Computed values

crystal; case; method; remark; result
amorphous SiO2 with 4.1 OH per nm²; "reaction O-H* + O-AlBr2* → (O)2AlBr* + HBr (later ligand exchange; following O-H* + AlBr3 → O-AlBr2* + HBr; the grafted Al is bonded to one O and one OH of the surface), 1.45 nm² cell"; transition-state theory on rev-vdW-DF2//r2SCAN+rVV10; "r2SCAN+rVV10 missed its lab check on barriers; one patch of a glass that a learned potential made; the products lie above the transition state"; "log₁₀ of the first-order rate constant for barrier crossing at 100 °C, in s⁻¹ -2.5; log₁₀ of the first-order rate constant for barrier crossing at 200 °C, in s⁻¹ 0.9; log₁₀ of the first-order rate constant for barrier crossing at 300 °C, in s⁻¹ 3.1; log₁₀ of the first-order rate constant for barrier crossing at 400 °C, in s⁻¹ 4.7"
β-Si3N4(0001) with 6.0 NH2 and 6.0 NH per nm²; etch step (*N)2(*NH)Si(NH2) + HF(g) + H2O(g) → (*N)(*NH)SiF(NH2) + *NH + H2O(g) (HF breaking the Si-N back bond (to *N), with H2O as the proton's relay), 1.50 nm² cell; transition-state theory on RPBE//r2SCAN+rVV10; r2SCAN+rVV10 missed its lab check on barriers; "log10 of the first-order rate constant in s⁻¹ for reaction of the adsorbed reactant at 25 °C -29.4; log10 of the first-order rate constant in s⁻¹ for reaction of the adsorbed reactant at 250 °C -11.3; log10 of the first-order rate constant in s⁻¹ for reaction of the adsorbed reactant at 600 °C -1.7"
H-covered Ge(100)-(2×1) at 1 ML (one H per dimer atom); reaction Ge-H* + AlMe3 → Ge-Me* + AlHMe2 (ligand's swap with surface hydrogen), 1.28 nm² surface cell; transition-state theory on HSE06-D3(BJ)//r2SCAN+rVV10; not checked against measurements; "log₁₀ of the first-order rate constant for reaction from the adsorbed state, in s⁻¹, at 300 °C 2.7; log₁₀ of the first-order rate constant for reaction from the adsorbed state, in s⁻¹, at 400 °C 4.1"